* Cu2SrSe2(10-11) surface (P-3m1, No. 164), t_film = 9.5 Å: HSE computed smallest direct gap 1.873 eV
* Cu5Mg (F-43m, No. 216), lead substitutional on magnesium (PbMg), 1 of 4 replaced: GAM substitution energy 0.41 eV
* InAl2GaCo3 (C2/m, No. 12): OFR2 net moment 0.15 μB per atom
* Ca4PtAu (C2/c): HSE (remark: doubtful: it includes the strain energy of another functional's geometry) energy of formation -0.66 eV per atom
* TiHf2C2(001) surface (C2/m, No. 12), t_film = 5.9 Å: GGA-PBEsol density of states within about 0.2 eV of the Fermi level 0.547 states/eV per atom
* Ti3NbO8 (Pmm2, No. 25), chlorine substitutional on oxygen (ClO) (site 2 of 6), 1 of 16 replaced: r²SCAN lattice constant a 3.894 Å, lattice constant b 6.139 Å, lattice constant c 8.541 Å, mean distance from the doped site to its 2 nearest neighbours 2.441 Å, change in volume per atom -2.407 %
* MoCs2OBr5 (I4mm, No. 107): GGA-PBEsol (remark: without LO-TO splitting) top optical phonon 959 cm⁻¹
* Cr3W4CN6 (P3m1), V substituting for W (site 3 of 4), 8.33% V: GGA-PBEsol (remark: doubtful) density of states within about 0.4 eV of the Fermi level 0.571 states/eV per atom, spin polarisation near the Fermi level 2.08 %, largest spin moment on one atom 1.474 μB
* SrMgAg (P4/nmm): TM density of states within about 0.2 eV of the Fermi level 0.684 states/eV per atom
* AlCuRu4Mo2(11-20) surface (R-3m, No. 166), t_film = 8.5 Å: HSE computed band gap 0.00 eV
* BiRuSc2(110) surface (P4/mmm, No. 123), t_film = 6.9 Å: DFT-LDA (remark: doubtful: it includes the strain energy of another functional's geometry) surface energy 1.39 J/m²
* MnMgRb2F6 (Fm-3m, No. 225): r2SCAN+rVV10 largest spin moment on one atom 4.434 μB
* AlGa2Ni3 (P-3m1, No. 164): r²SCAN lattice constant a 4.063 Å, lattice constant c 4.972 Å, density 8.000 g/cm³, mean distance to the nearest neighbour 2.476 Å, shortest distance between two atoms 2.471 Å
* HgSbTeI (Cm, No. 8): GGA-PBEsol (remark: doubtful) mean electron mass 0.21 electron masses
* MoSr2O5 (C2/m, No. 12), lead substitutional on strontium (PbSr) (6-fold site), 1 of 8 replaced: HSE lattice constant a 12.74 Å, lattice constant b 6.342 Å, lattice constant c 7.147 Å, mean distance from the doped site to its 6 nearest neighbours 2.718 Å, change in volume per atom 1.353 %
* In2V3HfC2 (P3m1, No. 156), molybdenum substitutional on vanadium (Mo(V)) (site 3 of 3), 1 of 12 replaced: r²SCAN substitution energy 0.60 eV
* Zn5CdO6 (C2/m, No. 12), neutral zinc vacancy (VZn) (site 3 of 3), periodic cell with 24 atoms: HISS net spin moment of the cell 2 μB
* TaTiC (R3m, No. 160), neutral antisite titanium on the tantalum sublattice (TiTa) (site 1 of 2), 24-atom host supercell, chemical potentials taken from the elemental phases: rMS-RPBEl (remark: doubtful: it includes the strain energy of another functional's geometry) defect formation energy -0.33 eV
* Zn3Se2Te (C222, No. 21), neutral interstitial hydrogen atom (H(i)), 24-atom host supercell, chemical potentials taken from the elemental phases: PET-OMat-S (machine-learned potential) defect formation energy 1.72 eV
* CaBaAs2 (P-6m2, No. 187): r²SCAN bulk modulus 42 GPa
* Mo2TaTi2(0001) surface (R-3m, No. 166), t_film = 13.9 Å: r²SCAN density of states within about 0.2 eV of the Fermi level 1.152 states/eV per atom
* Sn4TiS8Se2 (C2/m, No. 12), 2D slab, thickness of 2 layers: PET-OMAD-S+D3(BJ) (machine-learned potential) cleavage energy 0.58 J/m²
* Au5MgSr(100) surface (I-4m2, No. 119), t_film = 3.6 Å: HSE work function 4.65 eV
* LaCoGeN (P4/nmm), (100) surface, 5.7 Å film: HSE (remark: doubtful: it includes the strain energy of another functional's geometry) surface energy 1.08 J/m²